Q: What does LDA give for polar orthorhombic (Pca21) ZrO2 with Ca on 6.25% of the cation sites and Nb on 12.5% of the cation sites (stress-free, one quasi-random Zr26Nb4Ca2O64 cell, single domain, axis 1 the long one and 3 along the polarization as counted from fluorite) (remark: not checked against measurements)?
A: The piezoelectric constant e33 is -1.39 C/m², the piezoelectric constant e31 is -1.27 C/m², the piezoelectric constant e32 is -1.68 C/m², the piezoelectric constant e15 is -0.09 C/m² and the piezoelectric constant e24 is 0.99 C/m².

Q: What does r²SCAN give for polar orthorhombic (Pca21) Hf0.5Zr0.5O2 with Sc on 12.5% of the cation sites and W on 6.25% of the cation sites (stress-free, one quasi-random Hf13Zr13Sc4W2O64 cell, single domain, axis 1 the long one and 3 along the polarization as counted from fluorite) (remark: not checked against measurements)?
A: The piezoelectric constant e33 is -1.71 C/m², the piezoelectric constant e31 is -2.70 C/m², the piezoelectric constant e32 is -1.91 C/m², the piezoelectric constant e15 is -0.49 C/m² and the piezoelectric constant e24 is 0.55 C/m².

Q: What does HSE give for polar orthorhombic (Pca21) ZrO2 with N on 1.56% of the anion sites and H on 1.56% of the anion sites (stress-free, Zr32O62NH cell, single domain, axis 1 the long one and 3 along the polarization as counted from fluorite) (remark: not checked against measurements)?
A: The piezoelectric constant e33 is -1.20 C/m², the piezoelectric constant e31 is -1.86 C/m², the piezoelectric constant e32 is -1.72 C/m², the piezoelectric constant e15 is -0.30 C/m² and the piezoelectric constant e24 is 0.60 C/m².

Q: What does r2SCAN+rVV10 give for polar orthorhombic (Pca21) ZrO2 with Gd on 12.5% of the cation sites and compensating vacancies on 3.12% of the O sites ((001) film at +2% biaxial strain, one quasi-random Zr28Gd4O62 cell, single domain, axis 1 the long one and 3 along the polarization as counted from fluorite) (remark: not checked against measurements; a more distorted form of the stress-free polar phase is lower)?
A: The piezoelectric constant e33 is -1.82 C/m², the piezoelectric constant e31 is -1.89 C/m², the piezoelectric constant e32 is -1.53 C/m², the piezoelectric constant e15 is -0.26 C/m² and the piezoelectric constant e24 is 0.61 C/m².

Task: estimate the r2SCAN+rVV10 result for (Sr, Ge)-codoped w-GaN with Sr on 4.17% and Ge on 4.17% of cation sites (stress-free, one quasi-random Ga44Sr2Ge2N48 cell, single domain) (remark: not checked against measurements).
Answer: piezoelectric constant e33 0.77 C/m², piezoelectric constant e31 -0.40 C/m², piezoelectric constant e15 -0.33 C/m² and piezoelectric constant e31,f of a clamped film -0.62 C/m²

Task: estimate the r²SCAN result for Mg-doped polar orthorhombic (Pca2_1) HfO2 with Mg on 3.12% of cation sites, compensating vacancies on 1.56% and uncompensated vacancies on 1.56% of the O sites (stress-free, one quasi-random Hf31MgO62 cell, single domain, axis 1 the long one and 3 along the polarization as counted from fluorite) (remark: not checked against measurements).
Answer: piezoelectric constant e33 -1.23 C/m², piezoelectric constant e31 -1.58 C/m², piezoelectric constant e32 -1.33 C/m², piezoelectric constant e15 -0.27 C/m² and piezoelectric constant e24 0.63 C/m²

Task: estimate the LDA result for magnesium-doped HfO2 in the polar Pca2_1 phase, Mg on 6.25% of cation sites with compensating V_O on 3.12% of O sites ((111) film at -2% biaxial strain, one quasi-random Hf30Mg2O62 cell, single domain, axis 1 the long one and 3 along the polarization as counted from fluorite) (remark: not checked against measurements).
Answer: piezoelectric constant e33 -1.36 C/m², piezoelectric constant e31 -0.40 C/m², piezoelectric constant e32 -1.16 C/m², piezoelectric constant e15 0.06 C/m² and piezoelectric constant e24 0.75 C/m²

Task: estimate the GGA-PBEsol result for lutetium-doped HfO2 in the polar Pca2_1 phase, Lu on 6.25% of cation sites with compensating V_O on 1.56% of O sites ((111) film at +2% biaxial strain, one quasi-random Hf30Lu2O63 cell, single domain, axis 1 the long one and 3 along the polarization as counted from fluorite) (remark: not checked against measurements).
Answer: piezoelectric constant e33 -1.21 C/m², piezoelectric constant e31 -2.25 C/m², piezoelectric constant e32 -1.57 C/m², piezoelectric constant e15 -0.37 C/m² and piezoelectric constant e24 0.68 C/m²

Task: estimate the r2SCAN+rVV10 result for (Na, Al)-codoped w-ZnO with Na on 25% and Al on 25% of cation sites (stress-free, one quasi-random Zn24Na12Al12O48 cell, single domain) (remark: not checked against measurements).
Answer: piezoelectric constant e33 1.33 C/m², piezoelectric constant e31 -0.48 C/m², piezoelectric constant e15 -0.42 C/m² and piezoelectric constant e31,f of a clamped film -1.20 C/m²

Q: What does r²SCAN give for sodium-doped Hf0.5Zr0.5O2 in the polar Pca2_1 phase, Na on 6.25% of cation sites with compensating V_O on 4.69% of O sites (stress-free, one quasi-random Hf15Zr15Na2O61 cell, single domain, axis 1 the long one and 3 along the polarization as counted from fluorite) (remark: not checked against measurements)?
A: The piezoelectric constant e33 is -0.47 C/m², the piezoelectric constant e31 is 0.66 C/m², the piezoelectric constant e32 is -1.58 C/m², the piezoelectric constant e15 is 0.26 C/m² and the piezoelectric constant e24 is 0.75 C/m².

Q: What does HSE give for polar orthorhombic (Pca21) Hf0.5Zr0.5O2 with Mg on 3.12% of the cation sites and Ta on 6.25% of the cation sites (stress-free, one quasi-random Zr15Hf14Ta2MgO64 cell, single domain, axis 1 the long one and 3 along the polarization as counted from fluorite) (remark: not checked against measurements)?
A: The piezoelectric constant e33 is -1.39 C/m², the piezoelectric constant e31 is -2.16 C/m², the piezoelectric constant e32 is -1.63 C/m², the piezoelectric constant e15 is -0.35 C/m² and the piezoelectric constant e24 is 0.60 C/m².

Task: estimate the GGA-PBEsol result for (Li, Zr)-codoped w-GaN with Li on 8.33% and Zr on 16.7% of cation sites (stress-free, one quasi-random Ga36Zr8Li4N48 cell, single domain) (remark: not checked against measurements).
Answer: piezoelectric constant e33 1.77 C/m², piezoelectric constant e31 -0.42 C/m², piezoelectric constant e15 -0.30 C/m² and piezoelectric constant e31,f of a clamped film -1.18 C/m²

Task: estimate the r2SCAN+rVV10 result for polar orthorhombic (Pca21) HfO2 with Y on 6.25% of the cation sites and compensating vacancies on 1.56% of the O sites, with the dopants filling adjacent cation planes in turn, normal to the polar phase's b axis (stress-free, Hf30Y2O63 cell, single domain, axis 1 the long one and 3 along the polarization as counted from fluorite) (remark: not checked against measurements).
Answer: piezoelectric constant e33 -1.53 C/m², piezoelectric constant e31 -1.52 C/m², piezoelectric constant e32 -1.52 C/m², piezoelectric constant e15 -0.22 C/m² and piezoelectric constant e24 0.59 C/m²

Task: estimate the LDA result for polar orthorhombic (Pca21) HfO2 with Y on 3.12% of the cation sites and V on 3.12% of the cation sites (stress-free, one quasi-random Hf30YVO64 cell, single domain, axis 1 the long one and 3 along the polarization as counted from fluorite) (remark: not checked against measurements).
Answer: piezoelectric constant e33 -2.36 C/m², piezoelectric constant e31 -3.02 C/m², piezoelectric constant e32 -2.38 C/m², piezoelectric constant e15 -0.49 C/m² and piezoelectric constant e24 0.47 C/m²

Task: estimate the HSE result for holmium-doped ZrO2 in the polar Pca2_1 phase, Ho on 18.8% of cation sites with compensating V_O on 4.69% of O sites (stress-free, one quasi-random Zr26Ho6O61 cell, single domain, axis 1 the long one and 3 along the polarization as counted from fluorite) (remark: not checked against measurements; the polar phase is strongly distorted; a more distorted form of the stress-free polar phase is lower).
Answer: piezoelectric constant e33 0.05 C/m², piezoelectric constant e31 0.32 C/m², piezoelectric constant e32 -0.26 C/m², piezoelectric constant e15 0.18 C/m² and piezoelectric constant e24 0.74 C/m²

Q: What does GGA-PBEsol give for polar orthorhombic (Pca21) HfO2 with Y on 12.5% of the cation sites, Ge on 6.25% of the cation sites and compensating vacancies on 3.12% of the O sites (stress-free, one quasi-random Hf26Y4Ge2O62 cell, single domain, axis 1 the long one and 3 along the polarization as counted from fluorite) (remark: not checked against measurements; functionals disagree widely)?
A: The piezoelectric constant e33 is -1.14 C/m².

Q: What does LDA give for polar orthorhombic (Pca21) ZrO2 with Ce on 12.5% of the cation sites, with the dopants filling adjacent cation planes in turn, normal to the polar phase's a axis (stress-free, Zr28Ce4O64 cell, single domain, axis 1 the long one and 3 along the polarization as counted from fluorite) (remark: not checked against measurements)?
A: The piezoelectric constant e33 is -2.41 C/m², the piezoelectric constant e31 is -1.17 C/m², the piezoelectric constant e32 is -1.99 C/m², the piezoelectric constant e15 is -0.12 C/m² and the piezoelectric constant e24 is 0.79 C/m².

Q: What does r²SCAN give for o-Hf0.5Zr0.5O2 (Pca2_1) anion-doped with S on 1.56% of the anion sublattice (stress-free, one quasi-random Hf16Zr16O63S cell, single domain, axis 1 the long one and 3 along the polarization as counted from fluorite) (remark: not checked against measurements)?
A: The piezoelectric constant e33 is -1.45 C/m², the piezoelectric constant e31 is -1.87 C/m², the piezoelectric constant e32 is -1.70 C/m², the piezoelectric constant e15 is -0.30 C/m² and the piezoelectric constant e24 is 0.71 C/m².

Task: estimate the LDA result for polar orthorhombic (Pca21) Hf0.5Zr0.5O2 with Al on 3.12% of the cation sites and P on 3.12% of the cation sites (stress-free, one quasi-random Hf15Zr15AlPO64 cell, single domain, axis 1 the long one and 3 along the polarization as counted from fluorite) (remark: not checked against measurements).
Answer: piezoelectric constant e33 -1.41 C/m², piezoelectric constant e31 -1.11 C/m², piezoelectric constant e32 -1.33 C/m², piezoelectric constant e15 -0.16 C/m² and piezoelectric constant e24 0.71 C/m²

Q: What does HSE give for AlN in the wurtzite structure with 25% Mg and 25% Zr cation substitution and with doped and dopant-free cation planes alternating along c (stress-free, Al24Mg12Zr12N48 cell, single domain) (remark: not checked against measurements)?
A: The piezoelectric constant e33 is 2.14 C/m², the piezoelectric constant e31 is -0.54 C/m², the piezoelectric constant e15 is -0.38 C/m² and the piezoelectric constant e31,f of a clamped film is -1.85 C/m².

Q: What does r²SCAN give for praseodymium-doped Hf0.5Zr0.5O2 in the polar Pca2_1 phase, Pr on 12.5% of cation sites with compensating V_O on 3.12% of O sites (stress-free, one quasi-random Hf14Zr14Pr4O62 cell, single domain, axis 1 the long one and 3 along the polarization as counted from fluorite) (remark: not checked against measurements)?
A: The piezoelectric constant e33 is -0.94 C/m², the piezoelectric constant e31 is -0.82 C/m², the piezoelectric constant e32 is -1.20 C/m², the piezoelectric constant e15 is 0.04 C/m² and the piezoelectric constant e24 is 0.67 C/m².

Task: estimate the HSE result for polar orthorhombic (Pca21) ZrO2 with Y on 6.25% of the cation sites and V on 6.25% of the cation sites (stress-free, one quasi-random Zr28Y2V2O64 cell, single domain, axis 1 the long one and 3 along the polarization as counted from fluorite) (remark: not checked against measurements; the polar phase is strongly distorted; functionals disagree widely).
Answer: piezoelectric constant e33 -0.67 C/m²

Q: What does HSE give for wurtzite-phase GaN in which arsenic occupies 4.17% of the anion positions (stress-free, Ga48N46As2 cell, single domain) (remark: not checked against measurements)?
A: The piezoelectric constant e33 is 0.76 C/m², the piezoelectric constant e31 is -0.36 C/m², the piezoelectric constant e15 is -0.26 C/m² and the piezoelectric constant e31,f of a clamped film is -0.55 C/m².

Q: What does r2SCAN+rVV10 give for wurtzite ZnO with Cd on 8.33% of the cation sites ((0001) film at -3% biaxial strain, one quasi-random Zn44Cd4O48 cell, single domain) (remark: not checked against measurements)?
A: The piezoelectric constant e33 is 1.02 C/m², the piezoelectric constant e31 is -0.86 C/m², the piezoelectric constant e15 is -0.68 C/m² and the piezoelectric constant e31,f of a clamped film is -1.35 C/m².

Task: estimate the r²SCAN result for polar orthorhombic (Pca21) Hf0.5Zr0.5O2 with Ge on 3.12% of the cation sites and Ce on 3.12% of the cation sites (stress-free, one quasi-random Hf15Zr15GeCeO64 cell, single domain, axis 1 the long one and 3 along the polarization as counted from fluorite) (remark: not checked against measurements).
Answer: piezoelectric constant e33 -1.48 C/m², piezoelectric constant e31 -2.05 C/m², piezoelectric constant e32 -1.67 C/m², piezoelectric constant e15 -0.33 C/m² and piezoelectric constant e24 0.73 C/m²

Task: estimate the r²SCAN result for polar orthorhombic (Pca21) ZrO2 with Eu on 6.25% of the cation sites and compensating vacancies on 1.56% of the O sites (stress-free, one quasi-random Zr30Eu2O63 cell, single domain, axis 1 the long one and 3 along the polarization as counted from fluorite) (remark: not checked against measurements).
Answer: piezoelectric constant e33 -0.99 C/m², piezoelectric constant e31 -1.00 C/m², piezoelectric constant e32 -1.61 C/m², piezoelectric constant e15 -0.08 C/m² and piezoelectric constant e24 0.85 C/m²

Task: estimate the r2SCAN+rVV10 result for thulium-doped ZrO2 in the polar Pca2_1 phase, Tm on 6.25% of cation sites with compensating V_O on 1.56% of O sites (stress-free, one quasi-random Zr30Tm2O63 cell, single domain, axis 1 the long one and 3 along the polarization as counted from fluorite) (remark: not checked against measurements).
Answer: piezoelectric constant e33 -1.47 C/m², piezoelectric constant e31 -1.23 C/m², piezoelectric constant e32 -1.76 C/m², piezoelectric constant e15 -0.17 C/m² and piezoelectric constant e24 0.71 C/m²